First-principles data

## BaAl2TiO6 (space group P4/mmm)
MACE-MPA-0 (machine-learned potential) results
bulk modulus: 171 GPa

## D023 titanium trialuminide
DFT (PBE) results
bulk modulus: 106 GPa
measured: TiAl3 (tI8, I4/mmm): bulk modulus = 105.6 GPa (polycrystal, average of single-crystal constants)

## cubic BaTiO3 (space group Pm-3m)
DFT (PBEsol) results
bulk modulus: 179 GPa
measured: bulk modulus = 200 GPa (cubic perovskite)

## CoLi2GeO4 (space group P2/m)
rigid-ion Morse (force field) results
bulk modulus: 134 GPa

## 3R-tungsten(IV) selenide (space group R3m)
rev-vdW-DF2 results
bulk modulus: 50 GPa
measured: WSe2 (P63/mmc): bulk modulus = 72 GPa

## MgBe2P2 (space group P-3m1)
rSCAN results
bulk modulus: 95 GPa

## KHgCl3 (space group Pm-3m)
SevenNet-l3i5 (machine-learned potential) results
bulk modulus: 27 GPa

## Mo2NbW (space group Fm-3m)
DFT (PBEsol) results
bulk modulus: 268 GPa